Fe4Ge (I4/m, No. 87) was studied in r2SCAN, where its Fe 3d contribution to N(EF) in states per eV per Fe atom equals 0.54, its Ge 4s contribution to N(EF) in states per eV per Ge atom equals 0.055 and its Ge 4p contribution to N(EF) in states per eV per Ge atom equals 0.22. Within r2SCAN, Sc5Ru4Hg (P4/mmm, No. 123) is found to have a Sc 3d contribution to N(EF) in states per eV per Sc atom of 0.48, a Ru 4d contribution to N(EF) in states per eV per Ru atom of 0.40 and a Hg 5d contribution to N(EF) in states per eV per Hg atom of 0.028. SrPd2SnSi (P4/nmm) was studied in r2SCAN, where its Sr 4d contribution to N(EF) in states per eV per Sr atom equals 0.46, its Pd 4d contribution to N(EF) in states per eV per Pd atom equals 0.27, its Sn 5s contribution to N(EF) in states per eV per Sn atom equals 0.059, its Sn 5p contribution to N(EF) in states per eV per Sn atom equals 0.42 and its Si 3p contribution to N(EF) in states per eV per Si atom equals 0.65. Within r2SCAN, MnPt2Zn (I4/mmm) is found to have a Mn 3d contribution to N(EF) in states per eV per Mn atom of 0.14, a Pt 5d contribution to N(EF) in states per eV per Pt atom of 0.12 and a Zn 3d contribution to N(EF) in states per eV per Zn atom of 0.007. Within r2SCAN, Sc6Rh5Ge (Immm, No. 71) is found to have a Sc 3d contribution to N(EF) in states per eV per Sc atom of 0.24, a Rh 4d contribution to N(EF) in states per eV per Rh atom of 0.34, a Ge 4s contribution to N(EF) in states per eV per Ge atom of 0.065 and a Ge 4p contribution to N(EF) in states per eV per Ge atom of 0.32. Within r2SCAN, YPtAuGa2 (P4/nmm, No. 129) is found to have an Y 4d contribution to N(EF) in states per eV per Y atom of 0.79, a Pt 5d contribution to N(EF) in states per eV per Pt atom of 0.24, an Au 5d contribution to N(EF) in states per eV per Au atom of 0.11, a Ga 4s contribution to N(EF) in states per eV per Ga atom of 0.033 and a Ga 4p contribution to N(EF) in states per eV per Ga atom of 0.44. YPdPt2Si2 (P-3m1, No. 164) was studied in r2SCAN, where its Y 4d contribution to N(EF) in states per eV per Y atom equals 0.35, its Pd 4d contribution to N(EF) in states per eV per Pd atom equals 0.26, its Pt 5d contribution to N(EF) in states per eV per Pt atom equals 0.23 and its Si 3p contribution to N(EF) in states per eV per Si atom equals 0.24. Within r2SCAN, Ba5Mg4Ag (P4/mmm, No. 123) is found to have a Ba 5d contribution to N(EF) in states per eV per Ba atom of 1.18 and an Ag 4d contribution to N(EF) in states per eV per Ag atom of 0.032. Within r²SCAN+U, Sr2CoFeO6 (I4/mmm, No. 139) is found to have a Sr 4d contribution to N(EF) in states per eV per Sr atom of 0.003, a Co 3d contribution to N(EF) in states per eV per Co atom of 0.091, a Fe 3d contribution to N(EF) in states per eV per Fe atom of 0.099 and an O 2p contribution to N(EF) in states per eV per O atom of 0.15. Ta2Cr3Ga (R-3m) was studied in r2SCAN, where its Ta 5d contribution to N(EF) in states per eV per Ta atom equals 0.52, its Cr 3d contribution to N(EF) in states per eV per Cr atom equals 0.62, its Ga 4s contribution to N(EF) in states per eV per Ga atom equals 0.047 and its Ga 4p contribution to N(EF) in states per eV per Ga atom equals 0.16. CeNiSi2 (Cmcm, No. 63) was studied in r2SCAN, where its Ce 5d contribution to N(EF) in states per eV per Ce atom equals 0.35, its Ce 4f contribution to N(EF) in states per eV per Ce atom equals 2.73, its Ni 3d contribution to N(EF) in states per eV per Ni atom equals 0.24 and its Si 3p contribution to N(EF) in states per eV per Si atom equals 0.15. AgIn (C2/m, No. 12) was studied in r2SCAN, where its Ag 4d contribution to N(EF) in states per eV per Ag atom equals 0.048, its In 5s contribution to N(EF) in states per eV per In atom equals 0.11 and its In 5p contribution to N(EF) in states per eV per In atom equals 0.33.